Simulation summary

When p-type transport in aluminium antimonide is calculated with r2SCAN with spin–orbit coupling, the Seebeck coefficient at 600 K (doping 1e+18 per cm³) is 534 μV/K, the Seebeck coefficient at 600 K (doping 1e+19 per cm³) is 338 μV/K, the Seebeck coefficient at 600 K (doping 1e+20 per cm³) is 162 μV/K and the Seebeck coefficient at 600 K (doping 1e+21 per cm³) is 62 μV/K.

We ran r2SCAN on clinopyroxene ZnSiO3 [C2/c] (at 300 K) and found that its frequency below which heat is carried in 100 nm grains (50%) is 117 cm-1 and its frequency below which heat is carried in 100 nm grains (90%) is 494 cm-1.

We ran r2SCAN on Sr3B6O11F2 [P2_1, no. 4] and found that its strongest infrared line is 932 cm-1, its strongest infrared line's intensity is 1879 km/mol, its total infrared intensity is 17090 km/mol and its highest polar longitudinal frequency is 1446 cm-1.

We ran r2SCAN on the As 3d core level of Pt8In2As [P4/mmm] (reference: arsenic, in space group 166) and found that its binding energy from the Fermi level is 41.75 eV, its binding energy shift is 0.05 eV, its initial state part of the shift is 0.21 eV and its screening part of the shift is -0.16 eV.